Simulation summary

| Crystal | Space group | Method | Cu–As nearest-neighbor distance [Å] | Zn–As nearest-neighbor distance [Å] | Ca–As nearest-neighbor distance [Å] |
|---|---|---|---|---|---|
| Ca2CuZn2As3 | P63/mmc, No. 194 | r²SCAN | 2.40 | 2.51 | 3.01 |